With rev-vdW-DF2, we obtain for *SiCl3F → *SiCl2F + *Cl on C54-TiSi2(111) (Si-terminated) a silicon-chlorine distance in the activated complex (bond being broken) of 2.28 Å, a ν_imag of the transition state (magnitude, slab frozen) of 70 cm-1, a net Bader charge of the adsorbate at the transition state of -0.41 e and a zero-point energy correction to the forward activation energy of -0.03 eV.